First-principles data

MgPtNiIn (F-43m, cubic), 8 GPa
functional: WC
density of states N(E) averaged over approximately E_F ± 0.2 eV: 0.488 states/eV per atom
Fermi-surface average of v_F: 6.907 10⁵ m/s

SiSe2 (silicon diselenide) (Ibam, orthorhombic), -0.75% [100] uniaxial strain
functional: r²SCAN+D3(BJ)
remark: doubtful: it relaxed to a cell whose proportions differ from the given one's by over 8%
calculated band gap: 2.04 eV
measured: unstrained SiSe2 (phase not stated): band gap 2.4 eV

Sr2MoCdO6 (Fm-3m, cubic)
functional: DFT (PBEsol)
remark: without LO-TO splitting
highest Γ-point phonon frequency: 846 1/cm

C10H8Br2I2N2Pd (P-1, triclinic)
functional: rVV10
bulk modulus: 11 GPa

Co2Sn3 (P-4c2, tetragonal), -1% equibiaxial strain in (001)
functional: DFT (PBEsol)
lattice strain perpendicular to the (001) planes: 0.953 %

ilmenite-type calcium stannate
functional: DD-r²SCANH
calculated minimum direct energy gap: 6.333 eV

HgGeSe (P3m1, trigonal)
functional: DFT-LDA
remark: without LO-TO splitting
highest Γ-point phonon frequency: 181 1/cm

C4H8N2Se4 (C2/m)
functional: vdW-DF
volume per atom: 17.1 Å³ per atom

MgTaCu4 (F-43m), +1.5% biaxial strain in the (001) plane, other dimensions held
functional: EAM (force field)
strain energy per atom: 4.287 meV/atom
average in-plane stress (tensile positive): 3.072 GPa

CaCu2Al (R-3m, rhombohedral)
functional: DFT-LDA
volume per atom: 18.2 Å³ per atom

Ta3W2Mo3 (Pmmm, orthorhombic)
functional: revTPSS
optical reflectance for 589 nm light: 55.78 %
real part of the complex refractive index at 589 nm: 3.390
optical extinction coefficient at a wavelength of 589 nm: 3.375
real part of the complex refractive index at 193 nm: 1.055
optical extinction coefficient at a wavelength of 193 nm: 3.226

YPt2Pb (P63/mmc, hexagonal)
functional: PET-OMat-S (machine-learned potential)
volume per atom: 21.5 Å³ per atom

ZnGaAlSe2TeS (P1)
functional: r2SCAN meta-GGA
remark: doubtful
CBM effective mass: 0.25 m₀

ordered CdPbSe0.5Te1.5 (Amm2, orthorhombic)
functional: SOGGA
calculated minimum direct energy gap: 0.972 eV

FeCu7 (Fm-3m, cubic)
functional: DFT-LDA
remark: not the ground state; doubtful: it includes the strain energy of another functional's geometry
ΔH_f: 0.14 eV per atom

HgGaSbTe (R3m)
functional: SG4
single-crystal elastic constant C44: 18.82 GPa
Poisson's ratio (Hill): 0.306
longitudinal wave speed c_L in a polycrystal: 3.266 km s⁻¹
isotropic aggregate V_S: 1.726 km s⁻¹
Debye temperature from elastic wave velocities: 182.4 K